PBE0-D3(BJ) predicts that the gas-phase reaction BaF2 → BaF + F has a Ba-F internuclear distance to the outgoing ligand in the undissociated reactant of 2.206 Å, a sum of Wiberg-Mayer bond orders to the leaving ligand of 0.26, a relaxed bond force constant k$_{relaxed}$ for the bond that dissociates of 183 N/m, a Bader fragment charge of the leaving ligand before dissociation of -0.82 e and an electronic dissociation energy to unrelaxed fragments of 575 kJ mol⁻¹.